Sr3Co(CN)3 [P6_3/m], temperature: 300 by r2SCAN -> phonon mean free path at which the normalized cumulative κL reaches 0.5 (BTE with r2SCAN, T = 300 K) 16.7 nm
CoP2 [P21/c], temperature: 300 by r2SCAN -> phonon mean free path at which the normalized cumulative κL reaches 0.5 (BTE with r2SCAN, T = 300 K) 78.0 nm
alpha-cristobalite germanium dioxide, temperature: 300 by r2SCAN -> phonon mean free path at which the normalized cumulative κL reaches 0.5 (BTE with r2SCAN, T = 300 K) 17.1 nm
La4Ac2O6Te3 [I4/mmm], temperature: 300 by r2SCAN -> phonon mean free path at which the normalized cumulative κL reaches 0.5 (BTE with r2SCAN, T = 300 K) 21.9 nm
CaCo2PdO6 [C2/m], temperature: 300 by r2SCAN -> phonon mean free path at which the normalized cumulative κL reaches 0.5 (BTE with r2SCAN, T = 300 K) 42.3 nm
La2ThO4Te [P4/mmm], temperature: 300 by r2SCAN -> phonon mean free path at which the normalized cumulative κL reaches 0.5 (BTE with r2SCAN, T = 300 K) 25.0 nm
YNb3S6 [Cm], temperature: 300 by r2SCAN -> phonon mean free path at which the normalized cumulative κL reaches 0.5 (BTE with r2SCAN, T = 300 K) 71.5 nm
LuCo3O6 [Pnma] by r2SCAN -> phonon mean free path at which the normalized cumulative κL reaches 0.5 (BTE with r2SCAN, T = 300 K) 71.5 nm, 4-phonon to total scattering rate ratio for heat-carrying modes (phonon BTE, r2SCAN, 300 K) 2 %
BaHo2S4 [Pnma] by r²SCAN+rVV10 -> phonon mean free path at which the normalized cumulative κL reaches 0.5 (BTE with r2SCAN, T = 300 K) 42.8 nm, average lattice thermal conductivity κL at 300 K without isotope scattering (Boltzmann transport equation, r2SCAN) 3.69 W/m·K, 4-phonon to total scattering rate ratio for heat-carrying modes (phonon BTE, r2SCAN, 300 K) 4 %, lattice contribution to the thermal conductivity at 300 K, maximized over direction (Boltzmann equation, r2SCAN functional) 5.55 W/m·K
Ba2InO3Br [P4/nmm], temperature: 300 by r2SCAN -> phonon mean free path at which the normalized cumulative κL reaches 0.5 (BTE with r2SCAN, T = 300 K) 9.7 nm
Na2Zn2O3 [C2/m], temperature: 300 by r2SCAN -> phonon mean free path at which the normalized cumulative κL reaches 0.5 (BTE with r2SCAN, T = 300 K) 17.4 nm
Li2UO4 [C2/m], temperature: 300 by r2SCAN -> phonon mean free path at which the normalized cumulative κL reaches 0.5 (BTE with r2SCAN, T = 300 K) 47.8 nm
BaIn4P4 [P-3m1], temperature: 300 by r2SCAN -> phonon mean free path at which the normalized cumulative κL reaches 0.5 (BTE with r2SCAN, T = 300 K) 90.3 nm